Calculated properties

Crystal & Symmetry & experiment & Functional & Formation energy [eV/atom] \\
\hline
NpNiGa & P$\bar{6}$2m, no. 189 & - & r2SCAN meta-GGA & -0.5 \\
Ba2CrRuO6 & Fm-3m & - & r²SCAN+rVV10 & -2.5 \\
HgCl & P62 & Hg2Cl2 (calomel, I4/mmm): formation enthalpy = -265.37 kJ/mol (298 K) & r²SCAN+rVV10 & -0.7 \\
BaAc2O4 & I-42d & - & HSE06 hybrid DFT & -3.1 \\
BaFe2O3 & Immm & - & r²SCAN+U & -1.9 \\
Cs$_2$LiScI$_6$ & Fm$\bar{3}$m, no. 225 & - & r²SCAN+rVV10 & -1.6 \\
Cu2MgTe2 & R-3m & - & r²SCAN+rVV10 & -0.3 \\
ThMnCuGe$_2$ & P4$_2$/mmc, no. 131 & - & DFT (PBE) & -0.5 \\
RbCrCl3 & P21/c & - & r²SCAN+U+rVV10 & -1.8 \\
lead(II) oxide & P6$_3$/m, no. 176 & PbO (phase not stated): formation enthalpy = -52.1 kcal/mol (298 K) & r²SCAN+rVV10 & -1.2 \\
CsMgCuC$_4$ & I$\bar{4}$m2, no. 119 & - & r2SCAN meta-GGA & 0.5 \\
VO2 & Pmn21 & V2O4 (α, P21/c): formation enthalpy = -341.1 kcal/mol, or -2.465 eV/atom (298 K) & PBE+U & -2.4 \\
TiTa2O6 & C2/m & - & r²SCAN+U & -3.1 \\
RbO$_4$ & I$\bar{4}$2m, no. 121 & - & r2SCAN meta-GGA & -0.4 \\
trifluorosulfonium tetrafluoroborate & R3m, no. 160 & (SF3)(BF4) (phase not stated): formation enthalpy = -2025 kJ/mol (298 K) & PBE+D3 & -2.2 \\
AcNi$_2$As$_2$ & I4/mmm, no. 139 & - & BEEF-vdW & -0.7 \\
Cs$_2$RbYF$_6$ & P2$_1$/c, no. 14 & - & r2SCAN meta-GGA & -3.6 \\
MoIrAl$_2$ & P4/nmm, no. 129 & - & DFT (PBE) & -0.5 \\
CsGdZnTe$_3$ & Cmcm, no. 63 & - & r2SCAN meta-GGA & -1.3 \\
double perovskite La2NiRuO6 & - & - & r²SCAN+U & -2.6 \\
NaBaSb & Pnma, no. 62 & - & r2SCAN meta-GGA & -1.1 \\
Ba$_3$TiS$_5$ & I4/mcm, no. 140 & - & r²SCAN+rVV10 & -2.2 \\
ZrGa3 & P63/mmc & - & r2SCAN meta-GGA & -0.4 \\
Cs$_2$AgCeBr$_6$ & Fm$\bar{3}$m, no. 225 & - & r2SCAN meta-GGA & -1.8 \\